KSnFI2 (P21/m), +1.5% biaxial strain in the (001) plane by Hartree-Fock -> calculated minimum direct band gap 8.606 eV
cubic CaZrF6 (Fm-3m), +2.4% biaxial strain in the (001) plane by DD-RSH-CAM -> calculated minimum direct band gap 14.28 eV
MgO (R3m), on the lattice of ZnO by HSE06 -> calculated minimum direct band gap 5.246 eV; vs expt.: unstrained MgO (magnesia, Fm-3m): band gap = 7.8 eV
Al3As3InSb (P3m1), +1.5% (10-10) biaxial strain by HSE06 -> calculated minimum direct band gap 0.969 eV, E_strain 4.787 meV atom⁻¹, mean in-plane stress σ∥ (positive = tensile) 1.951 GPa
HSeTeY (Pm) by HSE06+D3 -> calculated minimum direct band gap 2.090 eV
GaN5Y4 (Imm2) by mBEEF -> calculated minimum direct band gap 2.473 eV
GaAl3P3As (R3m) by HSE06 -> calculated minimum direct band gap 2.628 eV
HgSc2Se4 (P-42m) by HSE06 -> calculated minimum direct band gap 2.083 eV
zinc blende AlAs (F-43m), +1.5% (110) biaxial strain, out-of-plane dimension fixed by GW (G0W0@HSE06) -> calculated minimum direct band gap 3.016 eV; vs expt.: unstrained AlAs (zincblende, F-43m): smallest direct gap = 3.14 eV (300 K, transmission)
Ca2HgF6 (Immm), +2.4% biaxial strain in the (001) plane by DD-RSH-CAM -> calculated minimum direct band gap 8.756 eV
RbLaSnBr6 (P312), +2% biaxial strain in the (11-20) plane by sX-LDA -> calculated minimum direct band gap 3.973 eV
Al5P2As2Sb (R3m), at 3 GPa by HSE06 -> calculated minimum direct band gap 1.612 eV
Bi2Ca2SSr2 (I4/mmm), under uniaxial strain of -1.5% in the [001] direction by HSE06 -> calculated minimum direct band gap 1.156 eV, E_strain 1.999 meV atom⁻¹, uniaxial stress σ (positive in tension) -1.279 GPa
As4Ga5Sb (Imm2) by HSE06 -> calculated minimum direct band gap 0.911 eV
S4SeZn5 (I-4) by DSH -> calculated minimum direct band gap 3.752 eV
AgCs5O2Te (P4/mmm) by HSE06 -> calculated minimum direct band gap 2.227 eV
4H-SZn, at a pressure of 2.5 GPa by HSE06 -> calculated minimum direct band gap 3.485 eV; vs expt.: SZn (4H, P63mc) at ambient pressure: band gap = 3.85 eV
Al5As4Sb (R3m), at the lattice parameters of Ga5As4Sb by GW (G0W0@PBE) -> calculated minimum direct band gap 1.785 eV
corundum-type In2O3, +1.5% (11-20) biaxial strain, out-of-plane dimension fixed by r2SCAN -> calculated minimum direct band gap 1.631 eV; vs expt.: unstrained In2O3 (cubic, Ia-3): band gap = 2.8 eV (direct)
zinc blende AsGa (F-43m), under uniaxial strain of +3% in the [001] direction by HSE06 -> calculated minimum direct band gap 1.189 eV; vs expt.: unstrained AsGa (sphalerite, F-43m): band gap = 1.43 eV (at Γ)
LiCo2IO6 (R3) by LDA (remark: doubtful: the gap is so narrow that the bands may be crossed or inverted) -> calculated minimum direct band gap 0.362 eV
Ca5O6Sr (C2/m) by QSGW -> calculated minimum direct band gap 7.589 eV
HfS2Se4Zr2 (P3m1) by HSE06 -> calculated minimum direct band gap 1.672 eV
BeCaGe (F-43m) by evGW0@r2SCAN -> calculated minimum direct band gap 2.150 eV